| formula | space group | experiment | theory | remark | result |
|---|---|---|---|---|---|
| boron subphosphide | R-3m | a = 5.984, c = 11.85 Å (rhombohedral) | HSEsol | - | lattice constant a 5.950 Å; lattice constant c 11.752 Å |
| bcc barium metal | - | a = 5.02 Å (bcc, 298 K) | r²SCAN0 | - | lattice constant a 5.139 Å |
| beta-SnAg<sub>8</sub>Se<sub>6</sub> | - | a = 11.07 Å (β', 298 K, on the paper's own axes) | RPBE | it relaxed far from the starting structure | lattice constant a 8.106 Å; lattice constant b 8.143 Å; lattice constant c 11.758 Å |
| hexagonal titanium diboride | - | a = 3.025, c = 3.233 Å (AlB2 type) | optB86b-vdW | - | lattice constant a 3.027 Å; lattice constant c 3.215 Å |